Simulation summary

DyB2C (P4_2/mbc) was studied in r2SCAN meta-GGA, where its modulus of elasticity in shear equals 151 GPa and its E equals 357 GPa.